formula & system & functional & remark & energy barrier for polarization switching [meV per 8-atom cell] \\
\hline
NbOI$_{2}$-type phase of monolayer NbOI$_{2}$ & at +4% strain along the metal-oxygen chain axis with the other axis held, uniform polarization reversal at fixed lattice & DFT-LDA & not checked against measurements & 76.51 \\